First-principles data

* SbI3 (space group P-31m): r2SCAN+rVV10 elastic stiffness c33 18.73 GPa, elastic stiffness c44 4.06 GPa, Poisson's ratio from the Hill-averaged bulk and shear moduli 0.265
* ZrNbGaC (space group P-6m2): DFT-PBEsol elastic stiffness c33 259.7 GPa, elastic stiffness c44 117.9 GPa, Poisson's ratio from the Hill-averaged bulk and shear moduli 0.253, polycrystalline longitudinal sound velocity 6.403 km/s, S-wave velocity of the polycrystalline material 3.683 km/s, Debye characteristic temperature from elastic data 491.4 K
* CaCoGe (space group P4/nmm), at 6 GPa: DFT-PBEsol elastic stiffness c33 130.9 GPa, elastic stiffness c44 41.92 GPa, Poisson's ratio from the Hill-averaged bulk and shear moduli 0.281, polycrystalline longitudinal sound velocity 5.504 km/s, S-wave velocity of the polycrystalline material 3.040 km/s, Debye characteristic temperature from elastic data 392.7 K
* MgLu2SiO6 (space group R-3): DFT-r2SCAN elastic stiffness c33 324.6 GPa, elastic stiffness c44 62.16 GPa, Poisson's ratio from the Hill-averaged bulk and shear moduli 0.301, polycrystalline longitudinal sound velocity 5.731 km/s, S-wave velocity of the polycrystalline material 3.056 km/s, Debye characteristic temperature from elastic data 470.5 K
* SnPb2S3 (space group P-3m1): DFT-r2SCAN elastic stiffness c33 86.10 GPa, elastic stiffness c44 48.02 GPa, Poisson's ratio from the Hill-averaged bulk and shear moduli 0.262, polycrystalline longitudinal sound velocity 3.891 km/s, S-wave velocity of the polycrystalline material 2.211 km/s, Debye characteristic temperature from elastic data 247.1 K
* TlRbLa2O4 (space group P-6m2): DFT-r2SCAN elastic stiffness c33 100.9 GPa, elastic stiffness c44 16.18 GPa, Poisson's ratio from the Hill-averaged bulk and shear moduli 0.332, polycrystalline longitudinal sound velocity 4.098 km/s, S-wave velocity of the polycrystalline material 2.055 km/s, Debye characteristic temperature from elastic data 255.2 K
* RbBeP (space group P6_3/mmc): PBEsol+D3 elastic stiffness c33 85.57 GPa, elastic stiffness c44 20.01 GPa, Poisson's ratio from the Hill-averaged bulk and shear moduli 0.202, polycrystalline longitudinal sound velocity 5.304 km/s, S-wave velocity of the polycrystalline material 3.241 km/s, Debye characteristic temperature from elastic data 383.2 K
* ZrW2Se8 (space group P-3m1): GFN1-xTB (tight binding) elastic stiffness c33 25.91 GPa, elastic stiffness c44 21.02 GPa, Poisson's ratio from the Hill-averaged bulk and shear moduli 0.273
* Ta2VSiC4 (space group P3m1): DFT-r2SCAN elastic stiffness c33 356.3 GPa, elastic stiffness c44 67.09 GPa, Poisson's ratio from the Hill-averaged bulk and shear moduli 0.315, polycrystalline longitudinal sound velocity 6.418 km/s, S-wave velocity of the polycrystalline material 3.336 km/s, Debye characteristic temperature from elastic data 480.2 K
* Sc2CuAgO4 (space group P-6m2): DFT-PBEsol elastic stiffness c33 372.0 GPa, elastic stiffness c44 15.43 GPa, Poisson's ratio from the Hill-averaged bulk and shear moduli 0.363
* InSCl (space group R3m): HSE06+D3 elastic stiffness c33 20.28 GPa, elastic stiffness c44 4.22 GPa, Poisson's ratio from the Hill-averaged bulk and shear moduli 0.309
* ScIrRuB2 (space group I-4m2): DFT-HSE06 elastic stiffness c33 94.99 GPa, elastic stiffness c44 67.66 GPa, Poisson's ratio from the Hill-averaged bulk and shear moduli 0.235, polycrystalline longitudinal sound velocity 4.937 km/s, S-wave velocity of the polycrystalline material 2.906 km/s, Debye characteristic temperature from elastic data 416.9 K